## zincblende Si0.5Ge0.5 [F-43m], Sb–B defect pair (Sb_Si–B_Ge), an ordered alloy, charge 0, C3v symmetry
RPBE at r²SCAN's lattice results
mean distance from B to 3 Si neighbours (for the defect's B, 64-site cell, one k-point): 2.070 Å